Calculated properties

Compound; Symmetry; Theory; Incompressibility [GPa]
Ti4PtTe8; P-3m1, no. 164; r2SCAN meta-GGA; 51